- Co2MoB4 (space group Immm, #71), (001) surface plane, 12.4 Å thick: DFT-PBEsol work function φ 5.13 eV
- Al5Cu4Fe (space group P4/mmm, #123), (101) surface plane, 11.5 Å thick: DFT-PBEsol (remark: doubtful) work function φ 4.45 eV
- TiHf2Se6 (space group C2/m, #12), freestanding sheet, 2-layer-thick film: PBE+D3(BJ) work function φ 5.29 eV
- TiSi2-type TiGe2, (010) surface plane, 4.3 Å thick: optB88-vdW work function φ 4.82 eV
- WP (space group P63mc), (10-10) surface, 5.2 Å film: DFT-PBEsol work function φ 4.87 eV
- HfC, film, in (001) orientation,, thickness ≈ 9 Å, Nb substituted for the outermost Hf: DFT-PBE work function φ 3.88 eV
- In4Au (space group C2/m, #12), (100) surface plane, 6.0 Å thick: DFT-PBEsol work function φ 4.02 eV
- ZrGeSi (space group F222, #22), (110) surface plane, 6.6 Å thick: DFT (r2SCAN) work function φ 3.85 eV
- CdCrSTe (space group P3m1, #156), (11-20) surface plane, 5.7 Å thick: DFT-PBEsol work function φ 4.41 eV
- ZnCu4 (space group I4/m, #87), (110) surface plane, 12.3 Å thick: rSCAN work function φ 4.40 eV
- ordered Sb2Se0.5Te2.5 (space group C2/m, #12), (010) surface plane, 6.3 Å thick: revPBE work function φ 4.58 eV
- InS (space group Pnnm), (010) surface, 10.7 Å film: PBE+D3 work function φ 4.25 eV
- VPtNi (space group C2/c), (001) surface, 4.3 Å film: AM05 work function φ 4.88 eV
- NiGe, film, in (001) orientation,, with a thickness of about 12 Å: DFT-PBEsol work function φ 4.45 eV
- MoSeTe (space group Pnma), sheet, 2 layers: PBE+D3(BJ) work function φ 4.57 eV
- ScGe2SbSe5 (space group P3m1, #156), freestanding sheet, 2-layer-thick film: rev-vdW-DF2 (remark: doubtful) work function φ 4.22 eV
- VTiSi2 (space group Immm, #71), (100) surface plane, 5.1 Å thick: RPBE work function φ 3.96 eV
- ordered Hf0.5Zr0.5C (space group P4/mmm, #123), (110) surface plane, 7.0 Å thick: r²SCAN+SOC work function φ 3.73 eV
- Al5Ni4Co (space group P4/mmm, #123), (110) surface plane, 8.0 Å thick: DFT-PBEsol work function φ 4.81 eV
- GaSe, V_Ga^{×} in a sheet, 36-atom supercell: hybrid DFT (HSE06) (remark: doubtful) work function φ 5.95 eV
- Mn2YGeC (space group Cmcm, #63), (100) surface plane, 3.7 Å thick: DFT-PBEsol work function φ 4.00 eV
- ZnSiCS (space group R3m, #160), (11-20) surface plane, 4.9 Å thick: DFT-PBEsol work function φ 4.64 eV
- CuAl3 (space group Pm-3m), (111) surface, 4.5 Å film: DFT (LDA) work function φ 4.45 eV
- 4H hexagonal Ag, (0001) surface plane, 7.1 Å thick: DFT (r2SCAN) work function φ 4.42 eV [experiment: Ag (Fm-3m): work function = 4.7 eV (photoelectric)]